Within HISS+SOC, GaNi2Ge2 (100) (Pmmn, no. 59) (4.0 Å thick layer) (remark: doubtful) is found to have an electron work function of 4.70 eV. Within DFT (PBEsol), tetragonal MoB (100) (6.2 Å thick layer) is found to have an electron work function of 4.44 eV. Within DFT (PBEsol), the (10-11) surface of TaZn3 (P63/mmc) (9.4 Å film) is found to have an electron work function of 4.39 eV. AuMgBa2 (11-20) (R3m, no. 160) (4.7 Å thick layer) was studied in r2SCAN meta-GGA, where its electron work function equals 2.49 eV. The (11-20) surface of LiYbPb (P-6m2) (4.8 Å film) was studied in DFT (PBEsol), where its electron work function equals 3.28 eV. Within r2SCAN+SOC, Zn5PtY6 (010) (Cmmm, no. 65) (22.3 Å thick layer) is found to have an electron work function of 3.58 eV. The (100) surface of YPd7Si2 (I4/mmm) (8.0 Å film) was studied in HSE12, where its electron work function equals 4.41 eV. Zn2BaAsSb (100) (P4/nmm, no. 129) (4.8 Å thick layer) was studied in mBEEF, where its electron work function equals 4.00 eV. The (101) surface of Sc2NiAl4Ge2 (I4/mmm) (7.8 Å film) was studied in HSEsol, where its electron work function equals 4.20 eV. The (001) surface of AuAgSn2 (P21/m) (21.1 Å film) was studied in vdW-DF3-opt2, where its electron work function equals 4.37 eV. A thin film exposing the (10-10) face of TlYMg (~13 Å thick, outermost Tl replaced by Al) was studied in r2SCAN+rVV10, where its electron work function equals 3.42 eV. Within HSE06 hybrid DFT, Ga3Pt3Mg (10-11) (R-3, no. 148) (11.0 Å thick layer) is found to have an electron work function of 4.51 eV. A thin film exposing the (0001) face of AuPt2 (thickness ≈ 14 Å, indexed as {111} in the underlying cubic cell) was studied in DFT (PBEsol), where its electron work function equals 5.97 eV. Within HSE06 hybrid DFT, Cu5HfSc4 (110) (P4/mmm, no. 123) (9.0 Å thick layer) is found to have an electron work function of 3.72 eV. Within DFT-LDA, Al2AgNi (110) (P4/mmm, no. 123) (8.2 Å thick layer) is found to have an electron work function of 4.86 eV. NbTa3P4 (100) (Imm2, no. 44) (4.9 Å thick layer) was studied in r2SCAN meta-GGA, where its electron work function equals 4.38 eV. PdMgSrGe2 (100) (I-4m2, no. 119) (6.4 Å thick layer) was studied in HSE06 hybrid DFT, where its electron work function equals 3.62 eV. Within r2SCAN meta-GGA, the (100) surface of FePt2Ni (I-4m2) (5.6 Å film) is found to have an electron work function of 4.92 eV. NiRh3 (100) (I4/mmm, no. 139) (7.4 Å thick layer) was studied in r2SCAN meta-GGA (remark: doubtful), where its electron work function equals 4.91 eV. Within DFT (PBEsol), a (11-20) film of YHf2N3 (about 10 Å thick (on the ordered crystal's own axes), with Er for the outermost Y) is found to have an electron work function of 3.10 eV. NiPtFe2 (100) (I4/mmm, no. 139) (5.5 Å thick layer) was studied in r2SCAN meta-GGA, where its electron work function equals 4.74 eV. Within TASK, the (010) surface of RbO2 (C2/c) (9.0 Å film) is found to have an electron work function of 3.55 eV. A thin film exposing the (10-10) face of Sn4CuAuPd2 (~11 Å thick, outermost Sn replaced by In) was studied in r2SCAN meta-GGA, where its electron work function equals 4.07 eV. NpAs (001) (Fm-3m, no. 225) (8.6 Å thick layer) was studied in DFT-LDA, where its electron work function equals 3.80 eV. The (0001) surface of WNi3 (P63/mmc) (6.3 Å film) was studied in TM, where its electron work function equals 5.17 eV. α-Ti2O3 (11-20) (5.0 Å thick layer) was studied in r2SCAN meta-GGA, where its electron work function equals 3.59 eV. As measured, Ti2O3 (R-3c) has a work function of 3.9 eV (single crystal, (10-12) face, UHV cleaved). Within DFT (PBEsol), a (100) film of RuIn3 (about 10 Å thick) is found to have an electron work function of 4.12 eV. MnSb2 (001) (Pa-3, no. 205) (9.7 Å thick layer) was studied in DFT (PBEsol), where its electron work function equals 4.45 eV. Within EV93, L12 SnPd3 (311) (6.0 Å thick layer) is found to have an electron work function of 3.89 eV. Within r2SCAN meta-GGA, MgSrBa2 (110) (P4mm, no. 99) (12.0 Å thick layer) is found to have an electron work function of 2.48 eV. Fe2NiSe4 (001) (C2/m, no. 12) (10.4 Å thick layer) was studied in DFT (PBEsol), where its electron work function equals 4.92 eV. ZnAgTi4 (110) (P4/mmm, no. 123) (8.3 Å thick layer) was studied in r2SCAN+SOC, where its electron work function equals 4.20 eV.